First-principles data

* Cs4Fe5Ge4Si3O24 [P-1, no. 2], element: Fe: r2SCAN, contact part Fermi contact field at the iron nucleus 27.0 T